| crystal | symmetry | method | magnetic moment per atom [μ_B/atom] |
|---|---|---|---|
| L12 LaSn<sub>3</sub> | Pm-3m | r2SCAN meta-GGA | 0.00 |
| antiperovskite Ca3SnO | Pm-3m | r2SCAN meta-GGA | 0.00 |